Compound  Symmetry  Case  Theory  Remark  Result
intermetallic SrMoIr  P4/nmm  -  HSE12s  -  density of states within about 0.2 eV of the Fermi energy 0.726 states/eV per atom; G_VRH 31.85 GPa; VRH-averaged elastic modulus E 83.90 GPa; C11 181.4 GPa; C12 98.71 GPa; C13 47.98 GPa
scandium gold germanide (ScAuGe)  F-43m  ε_[111] = +0.8%, uniaxial  r²SCANh  -  theoretical lowest direct bandgap 1.294 eV
2H-SiC  -  ε_[0001] = -1.5%, uniaxial  AM05  -  energy relative to the unstrained structure 4.082 meV atom⁻¹; stress along the uniaxial loading direction (positive for tension) -8.174 GPa
NbWSiGe  Pmm2  -  PET-OMAD-S (machine-learned potential)  without LO-TO splitting  highest phonon wavenumber at q = 0 (without LO–TO splitting) 409 cm-1
AuRb5O2Te  P4/mmm  -  mBEEF  -  ΔE_f -1.2 eV atom⁻¹
Cu2NiAl3  P4/mmm  -  mBEEF  -  volume 12 Å^3/atom
AgGaSiSe4  I-4  -  TASK  -  hole effective mass (harmonic mean over directions) 1.611 m_e
titanium ruthenium tungsten nitride (TiRuW2N4)  Amm2  -  DFT-r2SCAN  -  calculated density 11.77 g/cm³; mean nearest-neighbour (NN) spacing 2.113 Å; lattice constant a 2.850 Å; b-axis length 5.655 Å; cell length c 10.03 Å; ⟨d⟩ from the Ru site to its 6 NNs 2.305 Å
CdPbCaO2Cl2  Cm  -  DFT-PBEsol  -  G_VRH 16.74 GPa; VRH-averaged elastic modulus E 44.57 GPa; Poisson's ratio (Hill) 0.332; polycrystalline longitudinal sound velocity 3.507 km/s; shear sound speed (polycrystalline) 1.760 km/s; Debye characteristic temperature from elastic data 215.4 K
Ba2HgCu  R3m  -  TPSS  -  density of states within about 0.2 eV of the Fermi energy 0.875 states/eV per atom; average band velocity magnitude at E_F 3.672 10⁵ m/s
CdPb2S2Se  P-3m1  -  DFT-HSE06  -  theoretical lowest direct bandgap 1.294 eV
ZrTi2Pt3Si3  P3m1  +1% biaxial strain in the (0001) plane  DFT-r2SCAN  -  lattice constant a 4.243 Å; cell length c 10.26 Å; calculated density 8.888 g/cm³; mean nearest-neighbour (NN) spacing 2.535 Å; d_min(Zr–first shell) 2.627 Å; maximum first-shell Zr–neighbour separation r_max 2.662 Å